ωB97M-V//ωB97X-D3(BJ) predicts that a reaction intermediate of RhCl(CO)$_{2}$ + SiH(CH$_{3}$)$_{3}$ → RhH(CO)$_{2}$ + SiCl(CH$_{3}$)$_{3}$ (ligand exchange, gas phase) (singlet spin state, its reacting bonds limited to the old rhodium–chlorine and the new rhodium–hydrogen) (remark: not checked against measurements) has an enthalpy relative to the separated reactants at 298 K of -100.0 kJ mol⁻¹.
ωB97X-D3(BJ) gives gaseous Si(NsBu2)⁺ (singlet, cation of: (di-sec-butylamido)silicon) a zero-point energy of 6.920 eV.
harmonic transition-state theory on RPBE//rev-vdW-DF2 gives scission of surface-bound MoO$_{2}$(CH$_{3}$)Br into surface-bound MoO$_{2}$Br and CH$_{3}$ on Mo(110) a base-10 logarithm of the forward reaction rate constant in s⁻¹ at 200 °C of 8.9, a base-10 logarithm of the forward reaction rate constant in s⁻¹ at 300 °C of 9.6, a base-10 logarithm of the forward reaction rate constant in s⁻¹ at 400 °C of 10.1 and a common logarithm of the rate constant of the back reaction in s⁻¹ per site, at 300 °C and unit coverages of 6.4.
r2SCAN predicts that a Zn atom (bonded to 4 O at 1.91 to 2.08 Å) (the lower in coupling of 2 such) in amorphous In-Zn oxide (In:Zn = 1:2) (defect-free, quenched sample 2) (remark: such values missed their lab check; a learned potential made the glass) has an electric quadrupole interaction constant C_Q(⁶⁷Zn) of -23.3 MHz and an asymmetry parameter η of the electric field gradient tensor of 0.65.
r2SCAN molecular dynamics gives the recoil ejection of Cl from the surface of Ge(111), with one Cl on each top Ge atom (kick along the outward normal to the Cl atom, which has 1 Cl-Ge bond to the surface and is outermost, 1.25 nm² cell at 0 K) (remark: this method missed its lab check on differences between elements' cohesive energies; from the kinematics of one elastic head-on hit from behind, so not a sputtering threshold) a minimum He ion energy needed to transfer the threshold recoil energy of 10.7 eV, a minimum Ne ion energy needed to transfer the threshold recoil energy of 4.21 eV, a minimum Ar ion energy needed to transfer the threshold recoil energy of 3.91 eV, a minimum Kr ion energy needed to transfer the threshold recoil energy of 4.66 eV, a minimum Xe ion energy needed to transfer the threshold recoil energy of 5.81 eV and a minimum incident electron energy to transfer the threshold recoil energy of 59.4 keV.
LAK on r2SCAN geometries gives N-doped SiGe (F-43m, 3.7×10²⁰ cm⁻³, 1.56% of Ge sites substituted) (non-SOC calculation, atomically ordered alloy, regular array of charge-neutral dopants, local symmetry 3m, undoped lattice constants from r2SCAN) (remark: not checked against measurements) a total magnetic moment per dopant of 1 μ_B, a site-projected magnetic moment of N of 0.06 μ_B and a magnetic moment on the ligands of N of 0.27 μ_B.
LAK on r2SCAN geometries gives crystalline Si$_{3}$Ge (P-4m2) with 7.5×10²⁰ cm⁻³ of Sb impurities at 6.25% Ge-site occupancy (atomically ordered alloy, neutral dopants on a regular lattice, r2SCAN cell of the dopant-free crystal, SOC off) (remark: not checked against measurements) an rms electron–impurity matrix element times supercell volume at momentum transfer 0.57 Å⁻¹, 0.21 eV from the band edge of 4 eV Å³.
r2SCAN+rVV10 gives Si-substituted HfO$_{2}$ in the antipolar orthorhombic Pbca structure (3.12% of cation sites) with uncompensated vacancies on 1.56% of the O sublattice (zero external stress, random alloy modelled by one Hf$_{31}$SiO$_{63}$ SQS) a mean Bader charge on Si atoms of 1.85 e, a mean Bader charge on Hf atoms of 2.73 e and a mean Bader charge on O atoms of -1.37 e.